First-principles data

When Al(N(CH3)2)(Me-amd)_ad → Al(Me-amd)_ad + N(CH3)2_ad on a CoAl(110) slab with a mixed Al/Co top layer (Me-amd: N,N'-dimethylacetamidinate) is calculated with rev-vdW-DF2, the length of the breaking Al-N bond in the transition state is 2.41 Å, the modulus of the imaginary harmonic frequency of the transition structure on a rigid slab is 155 cm⁻¹, the q_ads(TS), net Bader charge is 0.27 e and the zero-point energy correction to the forward activation energy is -0.05 eV.
We ran rev-vdW-DF2 on the reaction Al(N(CH3)2)* + H* → Al* + HN(CH3)2* on Al-terminated θ-CuAl2(001) (remark: the saddle is only one stage's, and another may be higher; DFT didn't follow the whole path) and found that its length of the breaking Al-N bond in the transition state is 1.92 Å, its N-H bond length in the transition state (forming bond) is 1.51 Å, its modulus of the imaginary harmonic frequency of the transition structure on a rigid slab is 1124 cm⁻¹, its q_ads(TS), net Bader charge is -0.13 e and its zero-point energy correction to the forward activation energy is -0.06 eV.
We ran rev-vdW-DF2 on the reaction AlH3(N(CH3)3)* → AlH3* + N(CH3)3* on Al/Ni-terminated NiAl(110) precovered with 4.3 CO per nm² (simulation cell of 0.94 nm² in the surface plane) and found that its length of the breaking Al-N bond in the transition state is 3.30 Å, its modulus of the imaginary harmonic frequency of the transition structure on a rigid slab is 13 cm⁻¹, its q_ads(TS), net Bader charge is 0.24 e and its zero-point energy correction to the forward activation energy is -0.11 eV.
We ran rev-vdW-DF2 on the ligand dissociation step AlH(Me-amd)(ad) → AlH(ad) + Me-amd(ad) on the Al/Rh-terminated (110) face of RhAl (Me-amd: N,N'-dimethylacetamidinate) (remark: a much lower path may exist; DFT didn't follow the whole path) and found that its length of the breaking Al-N bond in the transition state is 2.32 Å, its modulus of the imaginary harmonic frequency of the transition structure on a rigid slab is 91 cm⁻¹, its q_ads(TS), net Bader charge is -0.14 e and its zero-point energy correction to the forward activation energy is 0.00 eV.